Relaxed structures from a DFT study of Mo(acac)3 adsorbed on Mo(110) precovered with 14.3 Zn per nm²

They can include metastable forms and reference structures, such as a clean host or a free molecule. Learned potentials proposed many of the starting structures, and made any amorphous part.

A slab (C15H21Mo101O6Zn25, net moment 2.7 μB), relaxed in rev-vdW-DF2 with the first 50 atoms held:
168
Lattice="13.6343 0 0 -4.5448 12.8545 0 0 0 32.5" pbc="T T F"
Mo 0 0 6
Mo 2.727 0 6
Mo 5.454 0 6
Mo 8.181 0 6
Mo 10.907 0 6
Mo -0.909 2.571 6
Mo 1.818 2.571 6
Mo 4.545 2.571 6
Mo 7.272 2.571 6
Mo 9.998 2.571 6
Mo -1.818 5.142 6
Mo 0.909 5.142 6
Mo 3.636 5.142 6
Mo 6.363 5.142 6
Mo 9.089 5.142 6
Mo -2.727 7.713 6
Mo 0 7.713 6
Mo 2.727 7.713 6
Mo 5.454 7.713 6
Mo 8.181 7.713 6
Mo -3.636 10.284 6
Mo -0.909 10.284 6
Mo 1.818 10.284 6
Mo 4.545 10.284 6
Mo 7.272 10.284 6
Mo 0.909 1.286 8.227
Mo 3.636 1.286 8.227
Mo 6.363 1.286 8.227
Mo 9.089 1.286 8.227
Mo 11.816 1.286 8.227
Mo 0 3.856 8.227
Mo 2.727 3.856 8.227
Mo 5.454 3.856 8.227
Mo 8.181 3.856 8.227
Mo 10.907 3.856 8.227
Mo -0.909 6.427 8.227
Mo 1.818 6.427 8.227
Mo 4.545 6.427 8.227
Mo 7.272 6.427 8.227
Mo 9.999 6.427 8.227
Mo -1.818 8.998 8.227
Mo 0.909 8.998 8.227
Mo 3.636 8.998 8.227
Mo 6.363 8.998 8.227
Mo 9.089 8.998 8.227
Mo -2.727 11.569 8.227
Mo 0 11.569 8.227
Mo 2.727 11.569 8.227
Mo 5.454 11.569 8.227
Mo 8.181 11.569 8.227
Mo 0 0 10.454
Mo 2.727 0 10.454
Mo 5.454 0 10.454
Mo 8.18 0 10.455
Mo 10.907 0 10.454
Mo -0.909 2.571 10.453
Mo 1.818 2.571 10.454
Mo 4.545 2.57 10.454
Mo 7.272 2.571 10.454
Mo 9.998 2.57 10.454
Mo -1.818 5.142 10.454
Mo 0.909 5.142 10.453
Mo 3.636 5.142 10.453
Mo 6.362 5.142 10.454
Mo 9.089 5.142 10.454
Mo -2.727 7.713 10.454
Mo 0 7.713 10.454
Mo 2.727 7.713 10.454
Mo 5.454 7.712 10.454
Mo 8.181 7.713 10.454
Mo -3.636 10.284 10.454
Mo -0.909 10.283 10.454
Mo 1.818 10.284 10.454
Mo 4.545 10.284 10.454
Mo 7.272 10.284 10.454
Mo 0.911 1.286 12.635
Mo 3.637 1.285 12.637
Mo 6.364 1.286 12.639
Mo 9.09 1.284 12.639
Mo 11.819 1.287 12.635
Mo 0 3.855 12.634
Mo 2.727 3.854 12.632
Mo 5.455 3.857 12.633
Mo 8.182 3.857 12.632
Mo 10.908 3.857 12.633
Mo -0.91 6.426 12.636
Mo 1.817 6.425 12.636
Mo 4.545 6.427 12.638
Mo 7.272 6.427 12.637
Mo 9.998 6.426 12.638
Mo -1.817 8.998 12.638
Mo 0.91 8.998 12.638
Mo 3.638 9 12.633
Mo 6.365 8.998 12.633
Mo 9.09 8.998 12.638
Mo -2.727 11.569 12.636
Mo -0.001 11.567 12.632
Mo 2.727 11.569 12.637
Mo 5.453 11.567 12.635
Mo 8.181 11.569 12.637
Zn -0.894 2.565 14.826
Zn 1.834 2.563 14.828
Zn 4.562 2.563 14.824
Zn 7.291 2.57 14.823
Zn 10.013 2.568 14.824
Zn -1.809 5.132 14.827
Zn 0.917 5.13 14.825
Zn 3.647 5.122 14.819
Zn 6.371 5.133 14.83
Zn 9.097 5.13 14.828
Zn -2.714 7.704 14.826
Zn 0.01 7.703 14.825
Zn 2.74 7.707 14.805
Zn 5.474 7.707 14.824
Zn 8.195 7.702 14.828
Zn -3.624 10.277 14.827
Zn -0.895 10.277 14.828
Zn 1.832 10.277 14.832
Zn 4.559 10.273 14.831
Zn 7.283 10.271 14.827
Zn -4.53 12.848 14.825
Zn -1.808 12.846 14.828
Zn 0.914 12.84 14.816
Zn 3.642 12.844 14.831
Zn 6.375 12.844 14.807
H 3.272 7.427 17.457
H 10.749 1.052 17.901
H 6.708 12.191 17.853
H 5.178 0.177 17.962
H 8.408 1.246 17.996
H 6.103 1.703 18.005
C 10.808 0.124 18.484
H 3.35 5.998 18.525
C 2.992 7.032 18.451
H 1.892 7.052 18.495
C 8.301 0.376 18.643
C 5.817 0.821 18.591
C 4.924 12.528 18.98
C 7.004 0.035 19.059
H 11.487 0.268 19.339
H 5.208 1.127 19.456
C 3.564 7.922 19.508
O 3.096 9.127 19.523
O 4.943 11.466 19.718
O 2.186 11.9 19.845
H 4.894 6.426 20.249
C 4.551 7.45 20.388
Mo 3.454 10.643 20.823
C 5.127 8.191 21.428
O 4.792 9.401 21.735
H 6.439 6.563 22.002
O 1.926 9.969 21.996
H 7.119 8.207 22.195
O 3.763 12.086 22.237
C 6.208 7.596 22.285
H -0.555 9.754 22.887
C 1.446 10.473 23.082
H 5.902 7.627 23.341
C 3.082 12.342 23.302
H 8.09 1.568 23.462
C 0.249 9.755 23.638
C 1.969 11.603 23.73
H 0.508 8.703 23.83
C 8.113 0.667 24.095
H 9.162 0.506 24.383
H -0.118 10.214 24.563
H 1.476 11.926 24.645
H 7.512 0.842 24.994

A slab (C15H21Mo101O6Zn25, net moment 2.8 μB), relaxed in rev-vdW-DF2 with the first 50 atoms held:
168
Lattice="13.6343 0 0 -4.5448 12.8545 0 0 0 32.5" pbc="T T F"
Mo 0 0 6
Mo 2.727 0 6
Mo 5.454 0 6
Mo 8.181 0 6
Mo 10.907 0 6
Mo -0.909 2.571 6
Mo 1.818 2.571 6
Mo 4.545 2.571 6
Mo 7.272 2.571 6
Mo 9.998 2.571 6
Mo -1.818 5.142 6
Mo 0.909 5.142 6
Mo 3.636 5.142 6
Mo 6.363 5.142 6
Mo 9.089 5.142 6
Mo -2.727 7.713 6
Mo 0 7.713 6
Mo 2.727 7.713 6
Mo 5.454 7.713 6
Mo 8.181 7.713 6
Mo -3.636 10.284 6
Mo -0.909 10.284 6
Mo 1.818 10.284 6
Mo 4.545 10.284 6
Mo 7.272 10.284 6
Mo 0.909 1.286 8.227
Mo 3.636 1.286 8.227
Mo 6.363 1.286 8.227
Mo 9.089 1.286 8.227
Mo 11.816 1.286 8.227
Mo 0 3.856 8.227
Mo 2.727 3.856 8.227
Mo 5.454 3.856 8.227
Mo 8.181 3.856 8.227
Mo 10.907 3.856 8.227
Mo -0.909 6.427 8.227
Mo 1.818 6.427 8.227
Mo 4.545 6.427 8.227
Mo 7.272 6.427 8.227
Mo 9.999 6.427 8.227
Mo -1.818 8.998 8.227
Mo 0.909 8.998 8.227
Mo 3.636 8.998 8.227
Mo 6.363 8.998 8.227
Mo 9.089 8.998 8.227
Mo -2.727 11.569 8.227
Mo 0 11.569 8.227
Mo 2.727 11.569 8.227
Mo 5.454 11.569 8.227
Mo 8.181 11.569 8.227
Mo 0 0 10.454
Mo 2.728 -0.001 10.454
Mo 5.454 -0.001 10.456
Mo 8.18 0 10.456
Mo 10.907 -0.001 10.454
Mo -0.909 2.571 10.453
Mo 1.818 2.57 10.453
Mo 4.545 2.569 10.453
Mo 7.272 2.57 10.454
Mo 9.999 2.571 10.454
Mo -1.818 5.142 10.454
Mo 0.909 5.141 10.452
Mo 3.636 5.142 10.451
Mo 6.363 5.142 10.452
Mo 9.09 5.142 10.454
Mo -2.727 7.713 10.454
Mo 0 7.713 10.454
Mo 2.727 7.714 10.453
Mo 5.454 7.714 10.453
Mo 8.181 7.713 10.454
Mo -3.635 10.284 10.454
Mo -0.908 10.284 10.455
Mo 1.818 10.284 10.456
Mo 4.544 10.285 10.454
Mo 7.272 10.284 10.454
Mo 0.906 1.281 12.632
Mo 3.633 1.28 12.639
Mo 6.364 1.287 12.639
Mo 9.091 1.287 12.635
Mo 11.817 1.285 12.636
Mo -0.001 3.853 12.635
Mo 2.726 3.852 12.631
Mo 5.457 3.862 12.627
Mo 8.182 3.859 12.633
Mo 10.908 3.856 12.639
Mo -0.91 6.424 12.633
Mo 1.815 6.421 12.627
Mo 4.545 6.43 12.631
Mo 7.273 6.43 12.634
Mo 9.999 6.428 12.64
Mo -1.819 8.996 12.635
Mo 0.908 8.996 12.638
Mo 3.639 9.003 12.64
Mo 6.367 9.002 12.632
Mo 9.09 8.999 12.636
Mo -2.728 11.566 12.637
Mo -0.001 11.565 12.639
Mo 2.728 11.572 12.64
Mo 5.455 11.572 12.637
Mo 8.181 11.569 12.636
Zn -0.001 0 14.832
Zn 8.188 0.006 14.83
Zn -0.908 2.569 14.83
Zn 1.808 2.568 14.815
Zn 4.554 2.577 14.783
Zn 7.287 2.575 14.825
Zn 10.005 2.564 14.831
Zn -1.816 5.144 14.827
Zn 0.911 5.137 14.825
Zn 3.637 5.139 14.813
Zn 6.363 5.144 14.825
Zn 9.09 5.137 14.827
Zn -2.73 7.717 14.831
Zn -0.012 7.708 14.826
Zn 2.719 7.704 14.782
Zn 5.469 7.712 14.812
Zn 8.184 7.712 14.831
Zn -3.638 10.285 14.83
Zn -0.912 10.275 14.83
Zn 1.812 10.286 14.827
Zn 4.551 10.293 14.834
Zn 7.278 10.281 14.831
Zn -1.82 12.843 14.833
Zn 0.919 12.847 14.825
Zn 6.369 12.851 14.829
H 4.904 2.518 17.417
H 2.47 7.693 17.413
H 3.14 2.519 17.783
H 4.237 7.676 17.762
C 4.13 2.197 18.132
C 3.255 8.012 18.118
H 10.116 0.302 18.151
H -2.672 9.891 18.207
H 2.092 0.425 18.298
C 3.195 9.489 18.343
H 5.314 9.762 18.252
O 5.406 0.231 18.433
C 4.208 0.722 18.368
O 2.003 9.993 18.418
C 4.368 10.243 18.5
C -1.499 12.812 18.541
H 6.541 11.742 18.637
H -3.653 11.289 18.714
C 5.679 12.363 18.911
C -2.78 10.678 18.973
C -1.518 11.488 19.013
C 4.407 11.569 18.964
H 4.352 2.707 19.086
H 3.037 7.513 19.079
O -0.485 10.887 19.505
O 3.385 12.187 19.459
Mo 1.45 11.54 19.608
H 10.403 0.005 19.875
H -2.941 10.174 19.936
O 5.54 0.003 21.111
O 1.97 10.225 21.094
C 1.975 10.388 22.373
C 1.1 12.719 22.389
H 3.475 8.938 22.836
H 5.802 1.94 22.871
H 1.816 8.332 22.934
H 4.162 1.286 22.98
C 1.569 11.56 23.027
C 5.219 1.062 23.19
C 2.455 9.2 23.157
H 1.616 11.571 24.114
H 2.451 9.384 24.238
H 5.349 0.911 24.267

A slab (C15H21Mo101O6Zn25, net moment 2.7 μB), relaxed in rev-vdW-DF2 with the first 50 atoms held:
168
Lattice="13.6343 0 0 -4.5448 12.8545 0 0 0 32.5" pbc="T T F"
Mo 0 0 6
Mo 2.727 0 6
Mo 5.454 0 6
Mo 8.181 0 6
Mo 10.907 0 6
Mo -0.909 2.571 6
Mo 1.818 2.571 6
Mo 4.545 2.571 6
Mo 7.272 2.571 6
Mo 9.998 2.571 6
Mo -1.818 5.142 6
Mo 0.909 5.142 6
Mo 3.636 5.142 6
Mo 6.363 5.142 6
Mo 9.089 5.142 6
Mo -2.727 7.713 6
Mo 0 7.713 6
Mo 2.727 7.713 6
Mo 5.454 7.713 6
Mo 8.181 7.713 6
Mo -3.636 10.284 6
Mo -0.909 10.284 6
Mo 1.818 10.284 6
Mo 4.545 10.284 6
Mo 7.272 10.284 6
Mo 0.909 1.286 8.227
Mo 3.636 1.286 8.227
Mo 6.363 1.286 8.227
Mo 9.089 1.286 8.227
Mo 11.816 1.286 8.227
Mo 0 3.856 8.227
Mo 2.727 3.856 8.227
Mo 5.454 3.856 8.227
Mo 8.181 3.856 8.227
Mo 10.907 3.856 8.227
Mo -0.909 6.427 8.227
Mo 1.818 6.427 8.227
Mo 4.545 6.427 8.227
Mo 7.272 6.427 8.227
Mo 9.999 6.427 8.227
Mo -1.818 8.998 8.227
Mo 0.909 8.998 8.227
Mo 3.636 8.998 8.227
Mo 6.363 8.998 8.227
Mo 9.089 8.998 8.227
Mo -2.727 11.569 8.227
Mo 0 11.569 8.227
Mo 2.727 11.569 8.227
Mo 5.454 11.569 8.227
Mo 8.181 11.569 8.227
Mo 0 0 10.454
Mo 2.727 0 10.454
Mo 5.453 0 10.453
Mo 8.181 0 10.453
Mo 10.907 0 10.454
Mo -0.909 2.57 10.455
Mo 1.817 2.571 10.454
Mo 4.545 2.571 10.453
Mo 7.272 2.571 10.454
Mo 9.999 2.571 10.454
Mo -1.818 5.142 10.454
Mo 0.909 5.142 10.454
Mo 3.636 5.142 10.454
Mo 6.363 5.141 10.454
Mo 9.089 5.142 10.454
Mo -2.727 7.712 10.454
Mo 0 7.712 10.454
Mo 2.726 7.713 10.454
Mo 5.454 7.712 10.454
Mo 8.181 7.713 10.454
Mo -3.636 10.283 10.453
Mo -0.909 10.283 10.454
Mo 1.817 10.284 10.453
Mo 4.545 10.284 10.454
Mo 7.272 10.284 10.454
Mo 0.909 1.284 12.639
Mo 3.637 1.287 12.636
Mo 6.363 1.285 12.631
Mo 9.089 1.284 12.637
Mo 11.816 1.285 12.638
Mo 0 3.856 12.636
Mo 2.727 3.858 12.634
Mo 5.455 3.856 12.634
Mo 8.181 3.856 12.638
Mo 10.909 3.858 12.633
Mo -0.909 6.427 12.638
Mo 1.817 6.428 12.638
Mo 4.544 6.425 12.634
Mo 7.272 6.426 12.636
Mo 9.998 6.428 12.636
Mo -1.818 8.997 12.637
Mo 0.909 8.999 12.637
Mo 3.634 8.996 12.633
Mo 6.362 8.997 12.637
Mo 9.09 8.998 12.636
Mo -2.728 11.566 12.633
Mo 0 11.569 12.637
Mo 2.725 11.568 12.631
Mo 5.454 11.57 12.638
Mo 8.181 11.57 12.632
Zn 5.457 0.004 14.827
Zn 10.905 0.002 14.833
Zn -0.906 2.569 14.83
Zn 1.818 2.578 14.821
Zn 4.547 2.576 14.826
Zn 7.269 2.564 14.825
Zn 10 2.578 14.812
Zn 0.906 5.143 14.828
Zn 3.634 5.144 14.827
Zn 6.363 5.136 14.827
Zn 9.088 5.147 14.826
Zn 11.814 5.139 14.827
Zn 0.001 7.713 14.826
Zn 2.727 7.717 14.827
Zn 5.453 7.705 14.822
Zn 8.179 7.716 14.827
Zn 10.906 7.711 14.828
Zn -3.634 10.282 14.83
Zn -0.907 10.28 14.827
Zn 1.817 10.289 14.83
Zn 4.538 10.281 14.813
Zn 7.28 10.287 14.816
Zn -1.818 12.849 14.805
Zn 3.628 12.849 14.823
Zn 9.084 12.85 14.83
H 2.397 0.13 17.473
H 6.704 9.634 17.876
H 4.991 10.142 17.904
H 8.876 1.926 17.97
H 10.39 2.874 17.96
H 4.788 12.48 17.989
C 2.77 0.463 18.46
H 2.727 1.563 18.451
C 5.913 10.086 18.497
H 3.809 0.129 18.567
C 9.744 2.221 18.571
C 5.657 12.594 18.637
C 10.538 1.041 19.044
C 6.36 11.43 18.985
H 9.414 2.818 19.435
H 5.759 9.416 19.357
O 0.671 0.397 19.528
C -2.672 12.777 19.528
O 7.418 11.417 19.728
O 11.528 1.323 19.826
H -1.184 11.459 20.306
C -2.208 11.808 20.432
Mo 12.778 0.064 20.823
C -2.956 11.254 21.478
O 9.465 11.594 21.767
O -0.19 1.607 21.982
H -1.333 9.956 22.096
O 6.78 12.625 22.231
H -2.979 9.279 22.286
C -2.369 10.192 22.363
H 0.015 4.098 22.845
C -0.7 2.098 23.06
C 11.065 0.462 23.289
H -2.412 10.52 23.412
H 4.442 12.844 23.448
C 0.01 3.303 23.606
C 11.802 1.58 23.708
H 1.062 3.05 23.809
C 5.34 12.836 24.084
H 5.506 11.792 24.389
H -0.456 3.681 24.523
H 11.475 2.082 24.618
H 9.704 0.595 24.974

A slab (C15H21Mo101O6Zn25, net moment 2.7 μB), relaxed in rev-vdW-DF2 with the first 50 atoms held:
168
Lattice="13.6343 0 0 -4.5448 12.8545 0 0 0 32.5" pbc="T T F"
Mo 0 0 6
Mo 2.727 0 6
Mo 5.454 0 6
Mo 8.181 0 6
Mo 10.907 0 6
Mo -0.909 2.571 6
Mo 1.818 2.571 6
Mo 4.545 2.571 6
Mo 7.272 2.571 6
Mo 9.998 2.571 6
Mo -1.818 5.142 6
Mo 0.909 5.142 6
Mo 3.636 5.142 6
Mo 6.363 5.142 6
Mo 9.089 5.142 6
Mo -2.727 7.713 6
Mo 0 7.713 6
Mo 2.727 7.713 6
Mo 5.454 7.713 6
Mo 8.181 7.713 6
Mo -3.636 10.284 6
Mo -0.909 10.284 6
Mo 1.818 10.284 6
Mo 4.545 10.284 6
Mo 7.272 10.284 6
Mo 0.909 1.286 8.227
Mo 3.636 1.286 8.227
Mo 6.363 1.286 8.227
Mo 9.089 1.286 8.227
Mo 11.816 1.286 8.227
Mo 0 3.856 8.227
Mo 2.727 3.856 8.227
Mo 5.454 3.856 8.227
Mo 8.181 3.856 8.227
Mo 10.907 3.856 8.227
Mo -0.909 6.427 8.227
Mo 1.818 6.427 8.227
Mo 4.545 6.427 8.227
Mo 7.272 6.427 8.227
Mo 9.999 6.427 8.227
Mo -1.818 8.998 8.227
Mo 0.909 8.998 8.227
Mo 3.636 8.998 8.227
Mo 6.363 8.998 8.227
Mo 9.089 8.998 8.227
Mo -2.727 11.569 8.227
Mo 0 11.569 8.227
Mo 2.727 11.569 8.227
Mo 5.454 11.569 8.227
Mo 8.181 11.569 8.227
Mo 0 0 10.453
Mo 2.727 0.001 10.453
Mo 5.454 0.001 10.454
Mo 8.181 0 10.456
Mo 10.907 0 10.454
Mo -0.909 2.571 10.454
Mo 1.818 2.571 10.454
Mo 4.544 2.571 10.454
Mo 7.272 2.572 10.455
Mo 9.998 2.57 10.455
Mo -1.819 5.141 10.454
Mo 0.909 5.141 10.453
Mo 3.636 5.142 10.453
Mo 6.363 5.142 10.454
Mo 9.089 5.142 10.456
Mo 0.001 7.712 10.452
Mo 2.728 7.712 10.453
Mo 5.455 7.713 10.454
Mo 8.181 7.712 10.455
Mo 10.906 7.712 10.454
Mo -3.637 10.284 10.453
Mo -0.91 10.284 10.451
Mo 1.819 10.284 10.453
Mo 4.545 10.284 10.455
Mo 7.271 10.284 10.454
Mo 0.908 1.284 12.636
Mo 3.635 1.286 12.638
Mo 6.366 1.29 12.636
Mo 9.091 1.285 12.637
Mo 11.816 1.282 12.633
Mo 0.001 3.856 12.638
Mo 2.728 3.858 12.636
Mo 5.454 3.86 12.632
Mo 8.18 3.857 12.636
Mo 10.905 3.851 12.637
Mo -0.905 6.432 12.631
Mo 1.822 6.43 12.634
Mo 4.546 6.429 12.637
Mo 7.272 6.428 12.641
Mo 9.998 6.427 12.642
Mo -1.818 9 12.628
Mo 0.909 8.996 12.629
Mo 3.636 8.997 12.634
Mo 6.363 8.998 12.637
Mo 9.09 8.999 12.635
Mo -2.731 11.566 12.633
Mo -0.004 11.564 12.631
Mo 2.727 11.569 12.642
Mo 5.453 11.568 12.641
Mo 8.179 11.568 12.637
Zn 2.704 0.004 14.819
Zn 5.443 0.003 14.783
Zn 8.185 0.006 14.833
Zn 10.904 0.009 14.83
Zn 13.621 0.006 14.83
Zn 1.807 2.579 14.826
Zn 4.532 2.592 14.819
Zn 7.263 2.584 14.833
Zn 9.984 2.574 14.834
Zn 12.715 2.568 14.821
Zn 6.342 5.149 14.831
Zn 0.908 5.154 14.821
Zn 3.626 5.154 14.83
Zn 9.061 5.152 14.83
Zn 11.807 5.155 14.784
Zn -2.737 7.738 14.82
Zn -0.006 7.726 14.825
Zn 2.72 7.72 14.831
Zn 5.446 7.72 14.833
Zn 8.171 7.729 14.83
Zn -0.925 10.286 14.825
Zn 1.804 10.276 14.822
Zn 4.53 10.283 14.829
Zn 7.256 10.293 14.832
Zn 9.982 10.294 14.831
H 5.138 0.757 17.441
H 11.967 4.506 17.42
H -2.054 6.228 17.787
H 0.974 11.884 17.777
C 5.596 0.057 18.156
C 11.516 5.195 18.153
H 9.313 6.759 18.324
H 3.244 11.33 18.277
H 6.59 11.889 18.287
H 5.962 6.164 18.398
C 7.006 0.457 18.454
C 10.113 4.781 18.467
O 7.201 1.728 18.608
O 9.929 3.507 18.608
C 9.097 5.734 18.627
C 3.473 12.349 18.587
H 5.444 10.589 18.705
H 7.113 7.473 18.779
C 5.833 11.565 19.023
H 5.012 0.134 19.09
H -1.519 5.109 19.076
C 6.738 6.496 19.109
C 4.757 12.606 19.097
C 7.824 5.462 19.155
O 9.644 0.868 19.652
O 7.499 4.338 19.705
Mo 8.575 2.603 19.811
H 6.342 11.472 19.993
H 6.259 6.587 20.094
O 7.409 1.818 21.304
O 9.763 3.345 21.307
C 7.557 1.877 22.584
C 9.646 3.233 22.587
H 6.468 0.109 23.089
H 5.51 1.595 23.126
H 11.706 3.524 23.074
C 8.61 2.54 23.231
H 10.721 4.991 23.157
C 6.494 1.171 23.376
C 10.724 3.913 23.382
H 8.624 2.517 24.32
H 6.659 1.25 24.456
H 10.598 3.77 24.461
